DFT results

Calculations on P at the grain boundary of a Σ7 (321)[-111] symmetric tilt bicrystal of bcc W (interstitial, 2.66 solute atoms per nm²) with DFT (r2SCAN) yield a d_min(P-W) of 2.33 Å, a Bader charge qB of the P impurity of -1.23 e and a segregation-induced normal expansion of the grain boundary, relative to the undecorated boundary of 0.29 Å.